Simulation summary

PBE predicts that IrNi2Cu2Al5 in Cm has a V/N of 13.9 Å³ per atom.
r2SCAN gives Zr₂CuScO₆ in No. 121 a calculated E_g (direct) of 1.412 eV.
rSCAN gives NiW in No. 123 an electronic density of states near the Fermi level (within about 0.2 eV) of 0.850 states/eV per atom and an average v_F of 4.417 10⁵ m/s.
PBEsol predicts that ZnSiS₃ in No. 9 has a V/N of 20.3 Å³ per atom.
PBEsol gives TiSi₂C₃ in No. 156 (-3% biaxial strain in the (0001) plane) an electron effective mass m* of 0.65 m₀.
HSE03 predicts that alpha-germanium telluride (+1.6% biaxial strain in the (11-20) plane) has a calculated E_g (direct) of 0.805 eV.
PBE predicts that HgCdTe₂ in No. 156 (P3m1 order with 50% unlike pairs) has a relative energy vs. the P3m1 ordering with 38% heteroatomic pairs of 0.597 meV atom⁻¹.
r2SCAN predicts that Ga₃InSb₄ in No. 160 has a lowest zone-center optical phonon frequency (negative if imaginary) of 32.09 cm-1.